DFT results

| Compound | Space group | Case | Functional | Result |
|---|---|---|---|---|
| orthorhombic LaAg4 | Cmcm, no. 63 | - | r²SCAN | electronic DOS in a window of about ±0.4 eV centered on the Fermi energy 0.562 states/eV per atom |
| Nb3Rh | Pm-3n | Zr substituting for Nb, 1 in 24 | r²SCAN+SOC | electronic DOS in a window of about ±0.4 eV centered on the Fermi energy 0.783 states/eV per atom |
| hexagonal Ta2NbWS8 | P-6m2, no. 187 | Fe dopant on a W site, 1 out of 4 | rVV10 | electronic DOS in a window of about ±0.4 eV centered on the Fermi energy 0.574 states/eV per atom; total spin moment per cell 0.049 μB; max. atomic spin moment ms 1.643 μB |
| rhombohedral Sc3C2 | R-3c, no. 167 | Ti dopant on a Sc site, 1 out of 18 | GGA-PBEsol | electronic DOS in a window of about ±0.4 eV centered on the Fermi energy 0.667 states/eV per atom |
| Cd4Sn4Se5STe2 | I4mm | - | BEEF-vdW | electronic DOS in a window of about ±0.4 eV centered on the Fermi energy 0.188 states/eV per atom |
| La2CuZn4Al3 | P-4m2 | neutral La-on-Zn antisite (site 3 of 3), 30-atom cell | HSE12 | electronic DOS in a window of about ±0.4 eV centered on the Fermi energy 0.329 states/eV per atom |
| hexagonal HfZrTiN3 | P-6m2, no. 187 | Sn dopant on a Hf site (site 1 of 2), 1 out of 8 | GGA-PBEsol | electronic DOS in a window of about ±0.4 eV centered on the Fermi energy 0.306 states/eV per atom |
| cubic W3Ni2N | P4132, no. 213 | neutral vacant Ni site, supercell size: 24 atoms | optPBE-vdW | electronic DOS in a window of about ±0.4 eV centered on the Fermi energy 0.594 states/eV per atom |
| tetragonal Fe2Ni9Cu | P4/mmm, no. 123 | - | BEEF-vdW | electronic DOS in a window of about ±0.4 eV centered on the Fermi energy 0.890 states/eV per atom; spin polarization P close to the Fermi level -58.04 %; max. atomic spin moment ms 2.798 μB |
| Y5Ru2Au | Fmmm | Ag substituting for Au, 1 in 4 | optB86b-vdW | electronic DOS in a window of about ±0.4 eV centered on the Fermi energy 0.817 states/eV per atom |
| Sc3CoZn2 | P4/mmm | neutral Sc vacancy (next to 4 Co, 6 Sc and 4 Zn), 24-atom cell | BEEF-vdW | electronic DOS in a window of about ±0.4 eV centered on the Fermi energy 0.815 states/eV per atom; spin polarization P close to the Fermi level -0.71 %; max. atomic spin moment ms 0.681 μB |
| tetragonal La2RhAu3Zn4 | P-4m2, no. 115 | neutral Rh on the Au site (5-fold site), supercell size: 30 atoms | GGA-PBEsol | electronic DOS in a window of about ±0.4 eV centered on the Fermi energy 0.576 states/eV per atom |